* CF₂CCHC(CF₂)OH* dissociating to CF₂CCHC(CF₂)O* + H* on Al/Cu-terminated θ-CuAl₂(101): rev-vdW-DF2 (remark: this method missed its lab check) reaction barrier measured from the adsorbed reactant 0.54 eV, ETS − E(gas-phase reactant) -1.76 eV
* the reaction Ta(CH3)* → Ta(CH2)* + H* on N-terminated ε-TaN(10-11): r²SCAN+rVV10//rev-vdW-DF2 (remark: the same calculation in rev-vdW-DF2 missed its lab check) reaction barrier measured from the adsorbed reactant 0.47 eV
* reaction Ti(CH3CH(CH3)O)4* → Ti(CH3CH(CH3)O)3(CH3C(CH3)O)* + H* on Si-terminated C54-TiSi2(111) precovered with 7.7 Cl per nm², surface cell area 1.82 nm²: rev-vdW-DF2 (remark: this method missed its lab check on clean surfaces' barriers; the surface itself rearranges; an adsorbed state may be short-lived; the layer rearranges into a higher form than its reference, and a lower one may exist; may include a further rebuilding of the surface) reaction barrier measured from the adsorbed reactant 1.41 eV
* splitting of surface-bound CH₃OH into surface-bound CH₃O and one hydrogen adatom on ruthenium (0001) precovered with methylcyclopentadienyl at an areal density of 1.9 nm⁻², surface cell area 1.59 nm²: optB88-vdW//rev-vdW-DF2 (remark: the same calculation in rev-vdW-DF2 missed its lab check on clean surfaces' barriers) reaction barrier measured from the adsorbed reactant 0.62 eV, Ea,rev (from separately adsorbed products) 1.40 eV